First-principles data

1. KYIn2Cl6 (No. 146), +3% shear deformation between [1-100] and [0001]: HSE06 theoretical band gap 4.7 eV
2. FePdPtAu5 (No. 25): HSE06 (remark: not the ground state) theoretical band gap 0.0 eV
3. YRuAu (Imma): optB88-vdW theoretical band gap 0.0 eV
4. KAu2P (No. 122), (001) biaxial strain, ε = -0.75%: HSE06 (remark: doubtful) theoretical band gap 1.4 eV
5. Sc2RuAlO6 (No. 148): HSE06 theoretical band gap 2.2 eV
6. YPdAu4 (F-43m): HISS theoretical band gap 0.0 eV
7. Zr2Fe2Cu (No. 15): SOGGA11 theoretical band gap 0.0 eV
8. TaFePt2 (No. 139), moments aligned in the same direction: PBEsol theoretical band gap 0.0 eV
9. Sc2C3N6 (No. 167): HSE06 theoretical band gap 4.7 eV
10. CsAuSe2 (No. 127): HSE06 theoretical band gap 1.8 eV
11. ZrTaSn2S8 (No. 10), (100) biaxial strain, ε = +1.2%: SCAN+rVV10 theoretical band gap 0.0 eV
12. BaSrZrTaO6 (No. 129): GAM theoretical band gap 0.0 eV
13. RePtS2Se2 (Cm), on the lattice of TaPtS2Se2: BEEF-vdW theoretical band gap 0.0 eV
14. NbZn2Ge (No. 123): optB88-vdW theoretical band gap 0.0 eV
15. Mn2FeAl3 (No. 123), (001) biaxial strain, ε = -1%: PBEsol+DMFT theoretical band gap 0.0 eV
16. CoPt3GeSi3 (No. 6), (010) biaxial strain, ε = -1.6%: TPSS theoretical band gap 0.0 eV